Calculated properties

With r²SCAN+rVV10, we obtain for a free-standing 4-cation-layer (0001) slab of hexagonal P-3m1 La2O3 (planes indexed in a 3.9 × 3.9 × 6.1 Å lattice, (2×2) surface mesh, loading of 5 HF/53 Å² on each face) (remark: not checked against measurements; the film left that phase as it relaxed, and what it became depends on the search; the phase may yet survive in DFT) an excess stress per face along the cell's 7.86 Å edge (positive if tensile) of 0.57 N/m, an excess stress per face perpendicular to the cell's 7.86 Å edge (positive if tensile) of 0.18 N/m and a magnitude of the shear excess stress per face along the cell's 7.86 Å edge of 0.33 N/m.